First-principles data

| Compound | Space group | Case | Theory | Remark | Result |
|---|---|---|---|---|---|
| hexagonal GaN | P63mc, no. 186 | wurtzite structure, in compression along [2-1-10], other stresses relaxed | r²SCAN | not checked against measurements; in r2SCAN an instability sets in before the peak; the crystal gives way abruptly | theoretical compressive strength at the first true-stress peak 161.5 GPa; engineering compressive strain at the ideal compressive strength 27.4 % |
| orthorhombic NiSi | Pnma, no. 62 | MnP-type structure, axes b < a < c, in compression along [010], other stresses relaxed | RPBE | not checked against measurements; not well converged with the k-mesh, so an early peak may not be real | theoretical compressive strength at the first true-stress peak 1.87 GPa; engineering compressive strain at the ideal compressive strength 3.2 % |
| rhombohedral LiNbO3 | R3c, no. 161 | LiNbO3-type structure, in compression along [2-1-10], other stresses relaxed | GGA-PBEsol | not checked against measurements | theoretical compressive strength at the first true-stress peak 19.9 GPa; engineering compressive strain at the ideal compressive strength 14 % |
| Ir | Fm-3m | in compression along [100], other stresses relaxed | r²SCAN | not checked against measurements; in r2SCAN an instability sets in before the peak | theoretical compressive strength at the first true-stress peak 57.3 GPa; engineering compressive strain at the ideal compressive strength 14 %; σ_ideal/E 0.116 |
| hexagonal AlN | P63mc, no. 186 | wurtzite structure, in compression along [2-1-10], other stresses relaxed | GGA-PBEsol | not checked against measurements; in r2SCAN an instability sets in before the peak | theoretical compressive strength at the first true-stress peak 213.5 GPa; engineering compressive strain at the ideal compressive strength 27.6 % |
| hexagonal TaN | P-6m2, no. 187 | WC-type structure, in compression along [10-10], other stresses relaxed | r²SCAN | not checked against measurements | theoretical compressive strength at the first true-stress peak 109.0 GPa; engineering compressive strain at the ideal compressive strength 16.6 %; σ_ideal/E 0.183 |
| hexagonal Ru | P63/mmc, no. 194 | in compression along [10-10], other stresses relaxed | r²SCAN | not checked against measurements; in r2SCAN an instability sets in before the peak | theoretical compressive strength at the first true-stress peak 67.1 GPa; engineering compressive strain at the ideal compressive strength 12 %; σ_ideal/E 0.131 |